Computed values

regular Si-Si bond with added O near the interface of nitrided SiO2 on Si(001), 1.2 Å into the Si from interface 1; r2SCAN meta-GGA (remark: one site in one model; not checked against measurements); ΔE_pass (molecular O2 reference, EF at Si midgap, negative if exothermic) -4.50 eV; passivation reaction energy (negative if exothermic) from H2O, releasing H2 (Fermi level at mid-gap of Si) -2.02 eV
Si dangling bond (backed by one Ge, one O and one Si) with added O near the interface of HfO2/SiO2 on Si0.75Ge0.25(001) strained to Si, 0.6 Å into the Si0.75Ge0.25 from interface 1, the upper (001) face of Si0.75Ge0.25 against SiO2; HSE06 hybrid DFT (remark: one site in one model; the site was built around H, so may be tight; a lower structure may be missing; the passivant also bonds to other atoms; not checked against measurements); energy change upon passivation, with atoms supplied by or released as O2 molecules and the Fermi energy at the center of the Si0.75Ge0.25 bandgap (negative when exothermic) -3.40 eV; passivation reaction energy (negative if exothermic) from H2O, releasing H2 (Fermi level at mid-gap of Si0.75Ge0.25) -0.78 eV
Si dangling bond (backed by two Si and one O) with added O near the interface of HfO2 on Si(001), 0.5 Å into the Si from interface 1, the upper (001) face of Si against HfO2; r2SCAN meta-GGA (remark: one site in one model; the site was built around H, so may be tight; a lower structure may be missing; the passivant also bonds to other atoms; not checked against measurements); ΔE_pass (molecular O2 reference, EF at Si midgap, negative if exothermic) -3.84 eV; passivation reaction energy (negative if exothermic) from H2O, releasing H2 (Fermi level at mid-gap of Si) -1.35 eV